Computed values

RbScF2BrCl (I4/mmm) / BEEF-vdW / excess enthalpy over a mechanical mixture of P4/mmm RbScF2Cl2 and P4/mmm RbScF2Br2: 4.371 meV per atom